DFT results

Ru2Cu4Al5In3 (C2) by PBEsol -> density of states within about 0.4 eV of the Fermi level 0.360 states/eV per atom
Mn2Co21B6 (Fm-3m), -1.5% biaxial strain in the (001) plane by r2SCAN -> density of states within about 0.4 eV of the Fermi level 0.914 states/eV per atom, spin polarisation near the Fermi level -52.13 %, largest spin moment on one atom 3.488 μB
Pd6MnNiS8 (P2/m, #10), uniaxial strain ε = -0.5% along [100] by BEEF-vdW -> density of states within about 0.4 eV of the Fermi level 0.296 states/eV per atom, spin polarisation near the Fermi level -20.15 %, largest spin moment on one atom 3.727 μB
Co2Pd8Ga (C2/m) by PBEsol -> density of states within about 0.4 eV of the Fermi level 1.042 states/eV per atom, spin polarisation near the Fermi level -48.63 %, largest spin moment on one atom 2.033 μB
Ti2Co8Zn3InGa2 (I4/mmm, #139) by mBEEF -> density of states within about 0.4 eV of the Fermi level 0.368 states/eV per atom
Zr6Co4AgAu (I4/mmm, #139), uniaxial strain ε = +1% along [001] by HSE06 -> density of states within about 0.4 eV of the Fermi level 0.848 states/eV per atom
Ti4Ni4GeSi3 (Pm, #6), uniaxial strain ε = -1% along [100] by PBEsol -> density of states within about 0.4 eV of the Fermi level 0.539 states/eV per atom, energy relative to the unstrained cell 0.969 meV/atom, uniaxial stress, positive in tension -2.281 GPa
Pd3Au2Al (Cmmm, #65) by PBEsol -> density of states within about 0.4 eV of the Fermi level 0.301 states/eV per atom
MnSe2 (P-3m1), spins parallel by r2SCAN+rVV10 -> density of states within about 0.4 eV of the Fermi level 0.291 states/eV per atom, spin polarisation near the Fermi level 76.78 %, largest spin moment on one atom 3.433 μB [experiment: MnSe2 (pyrite, Pa-3): ordered moment = 5 μB (for Mn)]
MnNi10 (C2/m, #12) by r2SCAN -> density of states within about 0.4 eV of the Fermi level 0.970 states/eV per atom, spin polarisation near the Fermi level -67.42 %, largest spin moment on one atom 3.513 μB
Co5Al6 (Immm, #71), uniaxial strain ε = +1.6% along [100] by LDA -> density of states within about 0.4 eV of the Fermi level 0.467 states/eV per atom
CoPt6Al (P4/mmm, #123) by TM -> density of states within about 0.4 eV of the Fermi level 0.871 states/eV per atom, largest spin moment on one atom 2.165 μB